Simulation summary

In5Ga2Sb7 (R3m, No. 160)
functional: PBEsol
elastic constant C44: 19.40 GPa
Poisson's ratio (Hill average): 0.293
Vickers hardness (empirical estimate): 3.214 GPa
longitudinal speed of sound in a polycrystal: 3.589 km/s
transverse speed of sound in a polycrystal: 1.942 km/s
elastic Debye temperature: 201.4 K

La3Pt7Pd2 (R-3m, No. 166)
functional: PET-OMat-S (machine-learned potential)
elastic constant C44: 42.65 GPa
Poisson's ratio (Hill average): 0.332
longitudinal speed of sound in a polycrystal: 3.874 km/s
transverse speed of sound in a polycrystal: 1.942 km/s
elastic Debye temperature: 240.7 K

Hg2Zn3Te5 (R3m)
functional: PET-MAD-S 1.6 (machine-learned potential)
elastic constant C44: 17.04 GPa
Poisson's ratio (Hill average): 0.309
longitudinal speed of sound in a polycrystal: 3.227 km/s
transverse speed of sound in a polycrystal: 1.695 km/s
elastic Debye temperature: 179.2 K

RuCuC5N6O (I4mm, No. 107)
functional: PET-OMat-S (machine-learned potential)
elastic constant C44: 3.88 GPa
Poisson's ratio (Hill average): 0.327

FeIrPdMn (I-4m2, No. 119)
functional: PET-OMat-S (machine-learned potential)
elastic constant C44: 102.9 GPa
Poisson's ratio (Hill average): 0.202
longitudinal speed of sound in a polycrystal: 4.030 km/s
transverse speed of sound in a polycrystal: 2.462 km/s
elastic Debye temperature: 337.9 K

NaNi2AlSe4 (I-42m, No. 121)
functional: PET-OMat-S (machine-learned potential)
elastic constant C44: 11.22 GPa
Poisson's ratio (Hill average): 0.358
longitudinal speed of sound in a polycrystal: 3.924 km/s
transverse speed of sound in a polycrystal: 1.847 km/s
elastic Debye temperature: 222.3 K

Bi8Te3 (R-3m, No. 166)
functional: SevenNet-0+D3(BJ) (machine-learned potential)
elastic constant C44: 25.82 GPa
Poisson's ratio (Hill average): 0.354
longitudinal speed of sound in a polycrystal: 2.584 km/s
transverse speed of sound in a polycrystal: 1.227 km/s
elastic Debye temperature: 126.8 K

Ca2CrO3I (P4/nmm)
functional: LDA
elastic constant C44: 17.77 GPa
largest spin moment on one atom: 2.268 μB
magnetocrystalline anisotropy (positive for an easy axis): 0.002 meV/atom
magnetocrystalline anisotropy per volume (positive for an easy axis): 0.019 MJ/m³
orbital moment of the most magnetic element: -0.030 μB
Poisson's ratio (Hill average): 0.246

Sn3CGe2 (P-4m2, No. 115)
functional: MACE-MPA-0 (machine-learned potential)
elastic constant C44: 33.50 GPa
Poisson's ratio (Hill average): 0.325
Vickers hardness (empirical estimate): 4.233 GPa
longitudinal speed of sound in a polycrystal: 4.303 km/s
transverse speed of sound in a polycrystal: 2.190 km/s
elastic Debye temperature: 252.2 K

MgHgPb2As4 (I-4, No. 82)
functional: GAM
elastic constant C44: 23.47 GPa
Poisson's ratio (Hill average): 0.277
longitudinal speed of sound in a polycrystal: 3.070 km/s
transverse speed of sound in a polycrystal: 1.706 km/s
elastic Debye temperature: 177.3 K

Zn4ScGaO7 (P63/mmc, No. 194)
functional: MACE-MPA-0+D3(BJ) (machine-learned potential)
elastic constant C44: 42.25 GPa
Poisson's ratio (Hill average): 0.349
longitudinal speed of sound in a polycrystal: 6.529 km/s
transverse speed of sound in a polycrystal: 3.142 km/s
elastic Debye temperature: 461.7 K

zinc telluride (R3m, No. 160)
functional: Stillinger-Weber (force field)
elastic constant C44: 18.50 GPa
Poisson's ratio (Hill average): 0.327
longitudinal speed of sound in a polycrystal: 3.719 km/s
transverse speed of sound in a polycrystal: 1.888 km/s
elastic Debye temperature: 206.5 K
expt.: ZnTe (F-43m): Poisson's ratio 0.31, longitudinal speed of sound 3.8 km/s (298 K); ZnTe (cubic, F-43m): Debye temperature 225 K (single crystal)

HgCd3S3Te (R3m, No. 160)
functional: PET-OMat-S (machine-learned potential)
elastic constant C44: 14.20 GPa
Poisson's ratio (Hill average): 0.346
longitudinal speed of sound in a polycrystal: 3.484 km/s
transverse speed of sound in a polycrystal: 1.690 km/s
elastic Debye temperature: 184.8 K

Sc4AuAg2Al (R-3m, No. 166)
functional: PET-OMAD-S (machine-learned potential)
elastic constant C44: 30.89 GPa
Poisson's ratio (Hill average): 0.331
longitudinal speed of sound in a polycrystal: 4.490 km/s
transverse speed of sound in a polycrystal: 2.256 km/s
elastic Debye temperature: 281.5 K

Nb5MoCo4 (P4/mmm, No. 123)
functional: MACE-MPA-0 (machine-learned potential)
elastic constant C44: 35.73 GPa
Poisson's ratio (Hill average): 0.409
longitudinal speed of sound in a polycrystal: 5.341 km/s
transverse speed of sound in a polycrystal: 2.092 km/s
elastic Debye temperature: 286.8 K

SrCaAu2Pb2 (P-3m1)
functional: PET-OMat-S (machine-learned potential)
elastic constant C44: 16.65 GPa
Poisson's ratio (Hill average): 0.283
longitudinal speed of sound in a polycrystal: 2.628 km/s
transverse speed of sound in a polycrystal: 1.445 km/s
elastic Debye temperature: 158.9 K

Ti3V3MoCo (R-3)
functional: MACE-MPA-0 (machine-learned potential)
elastic constant C44: 30.41 GPa
Poisson's ratio (Hill average): 0.395
longitudinal speed of sound in a polycrystal: 4.970 km/s
transverse speed of sound in a polycrystal: 2.075 km/s
elastic Debye temperature: 288.5 K

Pd2TeSe6 (P-31m)
functional: PBEsol
elastic constant C44: 33.36 GPa
Poisson's ratio (Hill average): 0.338
longitudinal speed of sound in a polycrystal: 3.912 km/s
transverse speed of sound in a polycrystal: 1.936 km/s
elastic Debye temperature: 235.1 K

Ag2CuSiTe4 (I-42m)
functional: MACE-MPA-0 (machine-learned potential)
elastic constant C44: 16.47 GPa
Poisson's ratio (Hill average): 0.363
longitudinal speed of sound in a polycrystal: 3.150 km/s
transverse speed of sound in a polycrystal: 1.458 km/s
elastic Debye temperature: 157.7 K

SrAuAs (P63/mmc), on the lattice of SrAuP
functional: PET-OMat-S (machine-learned potential)
elastic constant C44: 31.24 GPa
Poisson's ratio (Hill average): 0.294
longitudinal speed of sound in a polycrystal: 3.857 km/s
transverse speed of sound in a polycrystal: 2.085 km/s
elastic Debye temperature: 241.4 K

Al4NP2Sb (P3m1, No. 156)
functional: PET-OMat-S (machine-learned potential)
elastic constant C44: 31.04 GPa
Poisson's ratio (Hill average): 0.358
Vickers hardness (empirical estimate): 3.704 GPa
longitudinal speed of sound in a polycrystal: 5.896 km/s
transverse speed of sound in a polycrystal: 2.776 km/s
elastic Debye temperature: 343.1 K

Ba2PtAl (R3m, No. 160)
functional: MACE-MPA-0 (machine-learned potential)
elastic constant C44: 4.44 GPa
Poisson's ratio (Hill average): 0.303
longitudinal speed of sound in a polycrystal: 2.303 km/s
transverse speed of sound in a polycrystal: 1.225 km/s
elastic Debye temperature: 119.1 K

Ba5Sn (P4/mmm, No. 123)
functional: PET-OMat-S (machine-learned potential)
elastic constant C44: 9.06 GPa
Poisson's ratio (Hill average): 0.230
longitudinal speed of sound in a polycrystal: 2.205 km/s
transverse speed of sound in a polycrystal: 1.305 km/s
elastic Debye temperature: 112.6 K

Lu9Al3O2 (P-3m1)
functional: PET-OMat-S (machine-learned potential)
elastic constant C44: 42.38 GPa
Poisson's ratio (Hill average): 0.243
longitudinal speed of sound in a polycrystal: 3.780 km/s
transverse speed of sound in a polycrystal: 2.203 km/s
elastic Debye temperature: 262.7 K